Calculations on an O atom (bonded to 3 Ga; 3.48 Å from the defect) at interstitial H (charge -1; as a hydroxyl; nearest metals Zn at 2.4 Å, Zn at 2.4 Å, Zn at 2.4 Å, Zn at 2.7 Å and Ga at 2.9 Å) in amorphous Ga-Zn oxide (Ga:Zn = 1:2) with HSE06 on r²SCAN geometries (remark: such values missed their lab check; a learned potential made the glass; it may ionize in a larger cell; metals trap two of the electrons, and in HSE06 such forms are almost never as stable as charge +1; includes a lasting rearrangement of the glass) yield a ¹⁷O QCC (C_Q) of 5.02 MHz.
With DD-PBE0 on HSE06 geometries, we obtain for the Li–Ti complex (Li_Al–Ti_Al) in wurtzite AlN (charge +1, spin 1, about C1 symmetry, nucleus: Ti with 4 N at 1.84 to 1.94 Å, part of the defect, 5.0 Å from the atom with the most spin) (remark: the ground state is unsure) a N↑ − N↓ in the atom's Voronoi cell of 0.001 electrons.
With HISS, we obtain for a Si vacancy near the interface of SiO2 on Si(111) (0.7 Å into the Si from interface 2, at a site bonded to 1 O + 3 Si) (remark: one site in one model; not converged with the cell's size; the same calculation in HSE06 missed its lab check) a defect level (+1/0) above E_V of silicon of 0.17 eV and a defect level (0/-1) above E_V of silicon of 1.10 eV.
Calculations on B on Si's site near the interface of Si3N4 on Si(001) (3.8 Å into the Si from interface 1) with r2SCAN (remark: one site in one model; shallow levels aren't counted) yield a charge state of lowest formation energy over the whole Si band gap of -1 e.